## reaction Rh(C2H4)2(Cp)* → Rh(C2H4)(Cp)* + C2H4* on Rh(111) precovered with 1.3 (Cp) per nm², surface cell area 1.57 nm²
r2SCAN+rVV10//rev-vdW-DF2 results
remark: the same calculation in rev-vdW-DF2 missed its lab check on clean surfaces' barriers; the slab's lower magnetic state isn't used
activation barrier relative to the adsorbed reactant: 1.19 eV
transition-state destabilization relative to the clean surface, both energies referenced to the gas (positive = less stable): -0.06 eV

## the gas-phase reaction MoHF5 → MoF4 + HF
ωB97M(2)//PBE0-D3(BJ) results
remark: not checked against measurements; the products need a change of spin
Δ‡H at 298 K (one step): 67.1 kJ/mol

## CaGa2Al2 (I4/mmm, tetragonal), after r2SCAN structural relaxation
PBEsol + Boltzmann transport with a constant mean free path results
remark: the same calculation in r2SCAN missed its lab check; the mean Hall coefficient's sign depends on the scattering that is assumed; so anisotropic that a polycrystal's value can lie far from the mean
1/(e·abs(mean RH)) at 295 K: 15.6 ×10²² cm⁻³
Hall mobility at 295 K normalized to a 1 nm mean free path: 0.235 cm2/V·s

## wurtzite GaN (P63mc), Ge on Ga's site next to interstitial H, net spin 1 μB at charge +1 and 0 μB at charge 0, in a metastable form at charge 0
HISS results
remark: one charge is never the lowest (negative U); the pair isn't bound at some charges; such values missed their lab check
lattice relaxation energy in charge state +1, starting from the relaxed structure of charge state 0: 0.93 eV
SHR in charge state +1, from the geometry of charge state 0: 23
effective harmonic phonon energy of the q = +1 potential energy curve in the +1/0 configuration coordinate diagram: 36 meV
lattice relaxation energy in charge state 0, starting from the relaxed structure of charge state +1: 0.95 eV
SHR in charge state 0, from the geometry of charge state +1: 23
effective harmonic phonon energy of the q = 0 potential energy curve in the +1/0 configuration coordinate diagram: 38 meV

## MoSi2 (I4/mmm, tetragonal), C11b-type structure, uniaxially strained normal to (110), without Poisson contraction
DFT (r2SCAN) results
remark: past the first instability in r2SCAN
lowest vibrational frequency of a small supercell strained 12% in tension (rigid translations removed, imaginary shown as negative): -2.36 THz
lowest vibrational frequency of a small supercell strained 18% in tension (rigid translations removed, imaginary shown as negative): -5.40 THz

## α-quartz SiO2, O(i)–O(i), charge -1, spin 1/2, about C1 symmetry, nucleus: Si with 5 O at 1.63 to 2.03 Å, 2.03 Å from the atom with the most spin
PBEsol on HSE06 geometries results
remark: the isotropic part lacks core polarization
²⁹Si isotropic hyperfine coupling constant: 4.53 MHz
anisotropic ²⁹Si hyperfine constant b (A∥ = a + 2b): -0.85 MHz

## amorphous Al2O3 with 7.2 OH per nm², reaction O-H* + MoCl5 → O-MoCl4* + HCl at a full inhibitor layer of butyltrihydroxysilane (bound by Si(nBu)(OH)3 + OH* → SiC4H11O3* + H2O; 3.6 per nm²), less one molecule per cell,, 1.11 nm² cell
HSE06-D3(BJ)//r2SCAN+rVV10 results
remark: not checked against measurements; a product has no bond to the surface, and might desorb; one patch of a glass that a learned potential made; the reference layer relaxed to a lower form; the separated products may be too high; the slab has a lower form
reaction energy including product desorption, relative to the separated reactants: -1.65 eV

## aqueous [In(C6H5N3)(H2O)5]³⁺ ion, octahedral, singlet, ligand bound by 1 ring N, protonated at ring N; ligand, in any protonation state: benzotriazole
ωB97M-V/SMD//B3LYP-D4 with no outer waters results
IAO-derived charge on the indium atom: 1.70 e
intrinsic atomic orbital charge on the benzotriazole ligand: 0.32 e
mean IAO charge of the aqua ligands: 0.20 e
most positive H atomic charge (IAO): 0.449 e

## reaction of the OH⁻ anion with Si(GeH3)F2–GeH3 (model compound for SiGe) that cleaves the Si–Ge linkage in water, associative pathway, 3 additional explicit waters, etchant concentration 1 mol/L
ωB97M-V/SMD//B3LYP-D4 results
remark: this method missed its lab check
relative Gibbs energy of the pre-reactive complex (25 °C, separated reactants as zero): 39.2 kJ/mol
Gibbs free energy at 25 °C of adduct intermediate Int1 referenced to the infinitely separated reactants: -54.5 kJ/mol
ΔG‡(TS2) with respect to the separated reactants for Si–Ge bond scission at 25 °C: -30.1 kJ/mol
Gibbs free energy of the second intermediate (bond cleaved, new group on the central atom) relative to the separated reactants at 25 °C: -43.8 kJ/mol
free energy of the H-transfer transition state TS3 relative to the isolated reactants at 25 °C: -40.4 kJ/mol
ΔG of the product complex vs. separated reactants (25 °C): -151.9 kJ/mol

## diamond cubic Si (Fd-3m, cubic), vanadium interstitial, ground-state configuration along the migration path
DFT (PBEsol) results
remark: the same calculation in r2SCAN missed its lab check
isotropic elastic dipole in charge state +2 with the Fermi level at the VBM (positive for lattice expansion): 3.0 eV

## Y,Nb-codoped polar orthorhombic ZrO2 (Pca2₁) with 6.25% Y and 6.25% Nb on the cation sites, (001) film, in-plane biaxial strain -2%, a single quasi-random Zr28Y2Nb2O64 configuration
HSE06 on r2SCAN+rVV10 geometries results
remark: not checked against measurements
theoretical VBM–CBM gap (counting any defect levels): 4.71 eV

## amorphous InGaZnO4 of low density (5.24 g/cm³), Ga atom (bonded to 5 O; 3.40 Å from the defect) at an O vacancy (charge +2; the missing O was bonded to 2 In and 2 Zn; nearest metals In at 2.4 Å, Zn at 2.4 Å, Zn at 2.5 Å, In at 2.7 Å and Ga at 3.4 Å)
HSE06 on r2SCAN geometries results
remark: such values missed their lab check; a learned potential made the glass
⁷¹Ga NMR quadrupolar coupling parameter C_Q: 12.8 MHz

## bare TiN(100) surface, reaction MoO2Br2 → MoO2Br* + Br* at a full inhibitor layer of acetylacetone (enol) (bound by Hacac → C5H7O2* + ½ H2; 3.4 per nm²), less one molecule per cell,, 10 Pa gas pressure, 1.78 nm² cell
transition-state theory on optB88-vdW//r2SCAN+rVV10 results
remark: not checked against measurements; from a constrained structure, not a true saddle; the adsorbed precursor is ionized, so this holds only at about one per cell; the top may be a constrained point on the way into the layer; with estimated vibrations
Arrhenius activation energy for reaction from the adsorbed state (400 °C): 0.25 eV
base-10 logarithm of the unimolecular rate constant from the adsorbed state in s⁻¹ at 400 °C: 10.7

## a free-standing (001) film of 6 cation layers cut from monoclinic (P21/c) Hf0.5Zr0.5O2, Hf and Zr in alternate planes, at +3% biaxial strain, bare
HSE06 on r2SCAN+rVV10 geometries results
remark: this method missed its lab check; the k-mesh can miss a band edge
ionisation energy from the bulk band edge (mean of both faces): 8.17 eV

## gas-phase dissociation Mo(NtBu)(NMe2)⁻ → Mo(NMe2) + NtBu⁻
ωB97M-V//ωB97X-D3(BJ) results
remark: not checked against measurements
0 K dissociation energy: 5.20 eV

## gas-phase dissociation Y(MeCp)3 → Y(MeCp)2 + MeCp
B2GP-PLYP-D3(BJ)//ωB97X-D3(BJ) results
remark: not checked against measurements
bond dissociation energy D_0: 4.19 eV

## a-HfO2 with a surface OH coverage of 6.7 per nm², reaction C2H5S* + H* → EtSH at a full inhibitor layer of ethanethiol (bound by EtSH + OH* → C2H5S* + H2O; 3.3 per nm²), 1.19 nm² supercell
r2SCAN+rVV10 results
remark: this method missed its lab check on layers' densities and losses; one patch of a glass that a learned potential made; the reference surface relaxed to a lower form
kinetic barrier: 0.82 eV
energy of reaction to the adsorbed products: 0.81 eV
reaction energy including product desorption: 2.34 eV
desorption energy E_des of the gas-phase product: 1.53 eV

## breakdown of CH2OH already adsorbed on tungsten (110) into CH2* and OH*
harmonic transition-state theory on rev-vdW-DF2 results
remark: this method missed its lab check on barriers
decadic logarithm of the forward rate coefficient in s⁻¹ at 200 °C: 11.5
decadic logarithm of the forward rate coefficient in s⁻¹ at 300 °C: 11.8
decadic logarithm of the forward rate coefficient in s⁻¹ at 400 °C: 12.1
log10 of the reverse rate constant in s⁻¹ at 300 °C, per site at unit coverages: -3.7

## Ta(CH3O)4 adsorbed on Si-terminated TaSi2(10-12)
rev-vdW-DF2 results
remark: this method missed its lab check
formation energy w.r.t. Ta(s) + CH4(g) + H2O(g) + H2(g): -0.29 eV

## lone chromium atom on a free-standing one-layer 1T-PtS2 membrane with two S vacancies, one in each face and as near each other as possible
RPBE on r2SCAN+rVV10 geometries results
remark: the same calculation in r2SCAN+rVV10 missed its lab check; may not be converged; the empty opening is metastable; the highest hop lies on one face, not in the crossing
transition-state energy for penetration relative to the free atom: -2.35 eV
transition-state energy for passing through the sheet, relative to an adatom on the pristine sheet: -1.01 eV

## a-GaZnO (Ga:Zn = 5:1), Ga atom (bonded to 5 O; 2.37 Å from the defect) at interstitial H (charge +1; as a hydroxyl; nearest metals Ga at 2.4 Å, Zn at 2.4 Å, Ga at 2.6 Å, Ga at 3.1 Å and Ga at 3.2 Å)
DFT (r2SCAN) results
remark: not checked against measurements; a learned potential made the glass; without the cell's charged background, about 0.2 eV higher per unit of positive charge; with the core hole its sign may differ
initial-state Ga 1s core-level binding energy shift relative to the Ga average in the defect-free film: 0.43 eV
initial-state Ga 1s core-level shift (CLS) from the same atom's binding energy in the pristine structure: 0.74 eV

## unrelaxed (coherent) Si0.5Ge0.5(001)-(2×1) layer with the in-plane lattice of Si, −2.0% strain, Cl-terminated surface, reaction SiCl2(g) + Cl* → SiCl3* (insertion in a surface bond) at a surface Si atom, 2.36 nm² surface cell
transition-state theory on ωB97M-V//r2SCAN+rVV10 with a CCSD(T) cluster correction results
remark: not checked against measurements; one random arrangement of the alloy
log₁₀ of the first-order rate constant for reaction from the adsorbed state, in s⁻¹, at 800 °C: 9.0

## Lu2Pd2Pb (P4/mbm), r2SCAN structure
LAK results
ρ₀λ product along a (constant mean free path approximation): 18.6 ×10⁻¹⁶ Ω m²
ρ₀λ product along c (constant mean free path approximation): 10.5 ×10⁻¹⁶ Ω m²
ρλ (constant λ, from direction-averaged σ): 14.8 ×10⁻¹⁶ Ω m²

## Si dangling-bond defect of the Si_2O≡Si type near the interface of SiO2 on Si(001), 1.2 Å into the Si from interface 1, total charge 0, reaction: Si• + NH3 → Si-NH2 + H
LC-ωPBE results
remark: one path at one site in one model; the released atom ends up bonded, not free; an end point may not be fully relaxed; more than one step, with one saddle converged; not checked against measurements
ETS relative to neutral DB + NH3(g): 0.50 eV

## Hf0.5Zr0.5O2:Ge (Pca2₁, Ge on 6.25% of cation sites), (111)-oriented film at -1% epitaxial strain, biaxial, one Hf15Zr15Ge2O64 special quasirandom structure, uniform switching through the t-phase
DFT (PBEsol) results
remark: not checked against measurements; the tetragonal structure is distorted
polarization switching barrier: 31.0 meV per formula unit
energy difference between the reversed and initial states at fixed dopant positions: 3.6 meV per formula unit
half the switched polarization along c: 48.1 μC/cm2

## clean Mo(110), O atom (in ClMoO2; bonded to Mo, and to 3 Mo of the surface; one of 2 alike) of reacted MoO2Cl2 (split into ClMo (on Mo), 2 × O (on Mo) and Cl (on Mo)), surface coverage 0.89 nm⁻²
r2SCAN ΔSCF on r2SCAN+rVV10 geometries results
remark: not checked against measurements; other products may be lower
O 1s XPS chemical shift referenced to O bonded to Mo in the free MoO2Cl2 molecule after addition of the adsorbate-free surface's work function: -3.28 eV
initial-state component of the O 1s binding energy shift with respect to O bound to Mo in gaseous MoO2Cl2, vacuum-referenced by adding the adsorbate-free surface's work function: -0.37 eV
screening term in ΔEB(O 1s) relative to Mo-bound O in MoO2Cl2(g), with the adsorbate-free work function φ added to the Fermi-referenced EB: -2.91 eV

## outward diffusion of H at the Si-terminated IrSi(011) surface, axes b < a < c, the most weakly bound atom of an adsorbed layer of 10.2 H atoms/nm² (8 per cell), with the others left on the surface, from its most stable site 2.15 to 4.3 Å deep to that up to 2.15 Å deep, no tunneling
BEEF-vdW + harmonic transition-state theory on rescaled rev-vdW-DF2 geometries and vibrations results
remark: not checked against measurements; a whole plane shifted sideways, so it may depend on the slab's size
lg(k/s⁻¹) at 200 °C: 7.5
lg(k/s⁻¹) at 300 °C: 8.4
lg(k/s⁻¹) at 400 °C: 9.1

## amorphous In2O3, In atom (neighbours O at 2.04, 2.06, 2.12, 2.19 and 2.43 Å; nearest metal In at 3.13 Å; 2.64 Å from the defect) at an O vacancy (charge +2; the missing O was bonded to 4 In; nearest metals In at 2.5 Å, In at 2.6 Å, In at 2.6 Å, In at 2.8 Å and In at 3.3 Å)
r2SCAN ΔSCF results
remark: not checked against measurements; a learned potential made the glass; without the cell's charged background, about 0.2 eV higher per unit of positive charge
In 3d core-level shift (CLS) from the mean In binding energy in the pristine film: 0.45 eV

## Sb substituting for Se in free-standing monolayer InSe
r2SCAN+rVV10 results
favoured charge state q for EF in the middle of the gap: -1 e

## dissociative attachment process e + SiOF(OH) → F + SiO(OH)⁻ in the gas phase
CCSD(T)//ωB97X-D3(BJ) results
remark: not checked against measurements
thermodynamic energy threshold E_thr at 0 K: 3.76 eV

## gaseous In(NMe2)3
PBE0-D3(BJ) results
magnitude of the dipole moment: 0.61 D
energy of the highest occupied molecular orbital: -5.65 eV
theoretical ε_LUMO − ε_HOMO: 4.82 eV
zero point energy: 639.2 kJ/mol
molar entropy under standard conditions of pressure, 298 K: 529 J/(mol K)
harmonic wavenumber of the most intense infrared absorption: 2948 cm⁻¹

## P42/nmc ZrO2 containing 6.25 cation% Y, 6.25 cation% Sc and compensating vacancies on 3.12% of O sites, no applied stress, one SQS realization with cell contents Zr28Y2Sc2O62
hybrid DFT (HSE06) results
remark: not checked against measurements; the tetragonal cell is distorted, and is tetragonal only on average
theoretical VBM–CBM gap (counting any defect levels): 5.52 eV